Calculated properties

HSE predicts that IrAgPtNiAl4 (Pmmm) has an E_form of -0.72 eV atom⁻¹.
SOGGA11 gives InTlCl6 (R-3) an E_form of -0.68 eV atom⁻¹.